At the r2SCAN on HSE06 geometries level, a complex of an interstitial Li atom and Mn substituting for Ga in wurtzite GaN (charge +1, spin 2, about C1 symmetry, nucleus: Mn with 4 N at 1.91 to 2.13 Å and 1 Li at 2.35 Å, part of the defect and with the most spin) (remark: transition-metal guests' couplings missed their lab check; the orbital term is left out, and may be large) shows an isotropic ⁵⁵Mn hyperfine coupling a of -53.7 MHz and an axial ⁵⁵Mn hyperfine coupling b (A∥ = a + 2b) of 18.5 MHz.
According to HSE, a complex of an interstitial Mn atom and Ga at a substitutional site in diamond cubic Si (Fd-3m, No. 227) (charge 0, spin 2, about Cs symmetry, nucleus: Mn with 9 Si at 2.45 to 2.80 Å and 1 Ga at 2.49 Å, part of the defect and with the most spin) (remark: transition-metal guests' couplings missed their lab check; the orbital term is left out, and may be large) has an isotropic ⁵⁵Mn hyperfine coupling a of -110 MHz and an axial ⁵⁵Mn hyperfine coupling b (A∥ = a + 2b) of -10.0 MHz.